DFT results

Calculations on Pmc21 MgZnO2 doped with 1.3×10^21 cm^-3 Ga on Mg sites (6.25% substitution) (periodically doped ordered alloy, neutral impurities, r2SCAN cell parameters from before doping, excluding SOC) with LAK on r2SCAN geometries (remark: not checked against measurements) yield an EF relative to the CB edge (undoped host, rigid bands, equal number of added electrons) of 1.084 eV and an electronic density of states at EF from the undoped band structure, rigidly filled with the same number of conduction electrons of 2.3e+21 per eV per cm³. With r²SCAN, we obtain for Hf:MgZnO2 (Pmc2₁) at [Hf] = 6.6×10²⁰ cm⁻³, i.e. 3.12% of the Mg sites (periodically doped ordered alloy, neutral impurities, r2SCAN cell parameters from before doping, excluding SOC) (remark: not checked against measurements) a penetration of the Fermi level into the conduction band of the impurity-free host with as many electrons in a uniform positive background of 1.101 eV. Calculations on 2H-WSe2 (space group P63/mmc) doped with 2.0×10²¹ cm⁻³ bromine occupying 6.25% of the selenium sites (non-SOC calculation, bulk layered phase, ordered array of charge-neutral dopants, undoped lattice constants from r2SCAN+rVV10) with LAK on r2SCAN+rVV10 geometries (remark: not checked against measurements; the sampled k-points may miss some valleys) yield a penetration of the Fermi level into the conduction band of the impurity-free host with as many electrons in a uniform positive background of 0.295 eV. With r²SCAN, we obtain for Sb-doped Si3Ge (P-4m2, 0.521% of Si sites substituted, 1.9×10²⁰ cm⁻³) (ordered alloy host, neutral dopants in a periodic supercell, site with 2 Si and 2 Ge neighbors, lattice fixed at undoped r2SCAN values, C2v site, without spin-orbit coupling) (remark: not checked against measurements; another form is close in energy, and other methods may prefer it) an EF relative to the CB edge (undoped host, rigid bands, equal number of added electrons) of 0.226 eV and an electronic density of states at EF from the undoped band structure, rigidly filled with the same number of conduction electrons of 2.1e+21 per eV per cm³. Calculations on zirconium-doped Ga2O3 in the α (R-3c) phase (Zr on 6.25% of Ga sites, 2.6×10²¹ Zr atoms per cm³) (neutral dopants arranged periodically, fixed undoped r2SCAN cell, without spin-orbit interaction) with TASK on r2SCAN geometries (remark: not checked against measurements; the band is ill-defined, so it's taken as rigid; the Fermi level is uncertain; dopant states pin the Fermi level, so the carrier count is an estimate) yield a Fermi level position above the CBM of 1.563 eV. With LAK on r2SCAN geometries, we obtain for the F-43m AlAs host with sulfur incorporated at 3.12% of the arsenic lattice positions (6.8×10²⁰ cm⁻³) (neutral dopants arranged periodically, fixed undoped r2SCAN cell, without spin-orbit interaction) (remark: not checked against measurements) an EF relative to the CB edge (undoped host, rigid bands, equal number of added electrons) of 0.301 eV and an electronic density of states at EF from the undoped band structure, rigidly filled with the same number of conduction electrons of 3.9e+21 per eV per cm³. Calculations on MgZnO2 (Pmc21) with Si on 12.5% of the Mg sites (2.6×10²¹ cm⁻³) (ordered alloy, periodic array of neutral dopants, at the undoped r2SCAN lattice, no spin-orbit coupling) with LAK on r2SCAN geometries (remark: not checked against measurements) yield an EF relative to the CB edge (undoped host, rigid bands, equal number of added electrons) of 2.173 eV and an electronic density of states at EF from the undoped band structure, rigidly filled with the same number of conduction electrons of 5.2e+21 per eV per cm³. Calculations on the F-43m CdTe host with bromine incorporated at 3.12% of the tellurium lattice positions (4.5×10²⁰ cm⁻³) (non-SOC calculation, ordered array of charge-neutral dopants, undoped r2SCAN+rVV10 cell parameters) with TASK on r2SCAN geometries (remark: not checked against measurements; the sampled k-points may miss some valleys) yield a penetration of the Fermi level into the conduction band of the impurity-free host with as many electrons in a uniform positive background of 0.888 eV. Calculations on cubic SrTiO3 (Pm-3m) with Nb on 6.25% of the Ti sites (1.0×10²¹ cm⁻³) (periodic array of neutral dopants, at the undoped r2SCAN lattice, no spin-orbit coupling) with r²SCAN (remark: not checked against measurements; forms that distort the whole host were lower) yield an EF relative to the CB edge (undoped host, rigid bands, equal number of added electrons) of 0.151 eV and an electronic density of states at EF from the undoped band structure, rigidly filled with the same number of conduction electrons of 1.3e+22 per eV per cm³. With r²SCAN, we obtain for cubic BN (F-43m) with Ge on 1.56% of the B sites (1.3×10²¹ cm⁻³) (periodic array of neutral dopants, at the undoped r2SCAN lattice, no spin-orbit coupling) (remark: not checked against measurements) an EF relative to the CB edge (undoped host, rigid bands, equal number of added electrons) of 0.480 eV and an electronic density of states at EF from the undoped band structure, rigidly filled with the same number of conduction electrons of 4.4e+21 per eV per cm³. Calculations on crystalline BAs (F-43m) containing 3.12 Se_As impurities per hundred As sites (1.1×10²¹ cm⁻³) (neutral dopants arranged periodically, fixed undoped r2SCAN cell, without spin-orbit interaction) with TASK on r2SCAN geometries (remark: not checked against measurements) yield a Fermi level position above the CBM of 0.295 eV. Calculations on wurtzite CdSe (P63mc) with In on 2.78% of the Cd sites (4.9×10²⁰ cm⁻³) (periodic array of neutral dopants, at the undoped r2SCAN+rVV10 lattice, no spin-orbit coupling) with HSE06 on r2SCAN geometries (remark: not checked against measurements) yield a Fermi level position above the CBM of 1.076 eV. With LAK on r2SCAN geometries, we obtain for crystalline BP (F-43m) containing 3.12 Si_B impurities per hundred B sites (1.3×10²¹ cm⁻³) (neutral dopants arranged periodically, fixed undoped r2SCAN cell, without spin-orbit interaction) (remark: not checked against measurements) a penetration of the Fermi level into the conduction band of the impurity-free host with as many electrons in a uniform positive background of 0.297 eV. Calculations on Cl:MgZnO2 (Pmc2₁) at [Cl] = 6.6×10²⁰ cm⁻³, i.e. 1.56% of the O sites (ordered alloy, periodic array of neutral dopants, site beside 2 Mg and 2 Zn, at the undoped r2SCAN lattice, site symmetry m, no spin-orbit coupling) with r²SCAN (remark: not checked against measurements; another form is close in energy, and other methods may prefer it) yield a penetration of the Fermi level into the conduction band of the impurity-free host with as many electrons in a uniform positive background of 0.754 eV. With LAK on r2SCAN geometries, we obtain for Si3Ge (space group P-4m2) with substitutional P occupying 0.521% of the Si sublattice (1.9×10²⁰ atoms/cm³) (ordered alloy, neutral dopants repeated periodically, site with 4 Si neighbors, r2SCAN lattice constants of the undoped host, site symmetry -42m, SOC neglected) (remark: not checked against measurements; another form is close in energy, and other methods may prefer it) an EF relative to the CB edge (undoped host, rigid bands, equal number of added electrons) of 0.202 eV and an electronic density of states at EF from the undoped band structure, rigidly filled with the same number of conduction electrons of 2.4e+21 per eV per cm³. Calculations on F-substituted anatase TiO2 (I41/amd) ([F] = 9.1×10²⁰ cm⁻³, 1.56% of O sites) (neutral dopants arranged periodically, fixed undoped r2SCAN cell, without spin-orbit interaction) with TASK on r2SCAN geometries (remark: not checked against measurements) yield an EF relative to the CB edge (undoped host, rigid bands, equal number of added electrons) of 0.302 eV and an electronic density of states at EF from the undoped band structure, rigidly filled with the same number of conduction electrons of 5.5e+21 per eV per cm³.